Simulation summary

compound & system & method & remark & result \\
\hline
rutile TiO2 with 1 Ga for Ti and 1 Sb for Ti in 8 formula units & lowest arrangement found, stress-free, space group Imm2, the ideal rutile cell's axes a ≤ b, single domain at 0 K and fixed strain & r2SCAN+rVV10 with PBEsol's Born charges and ε∞ & this method missed its lab check; the cell is polar, so this may be a frozen ferroelectric's response; undoped rutile TiO2 comes out much too soft & large-signal ε_r (E ∥ b, ±1 MV/cm) 122; field-induced polarization along b at 1 MV/cm 10.74 μC/cm2; energy stored per unit volume in a 1 MV/cm field parallel to b 4.84 J/cm³ \\
(Ta, N) co-doped anatase TiO2 (1 Ta_Ti + 1 N_O in 16 f.u.) & lowest arrangement found, stress-free, space group Pm, the ideal anatase cell's axes a ≤ b, single domain at 0 K and fixed strain & r2SCAN+rVV10 with PBEsol's Born charges and ε∞ & this method missed its lab check & large-signal ε_r (E ∥ b, ±1 MV/cm) 60.4; induced polarisation along the b axis at 1 MV/cm, in the stiffer sense 5.25 μC/cm2; b-axis energy storage density (ESD) at 1 MV/cm in the stiffer sense 2.61 J/cm³; electric-field-induced polarisation under 1 MV/cm in the more polarisable sense of the b axis 5.27 μC/cm2; energy storage density at 1 MV/cm along b, in the softer direction 2.62 J/cm³ \\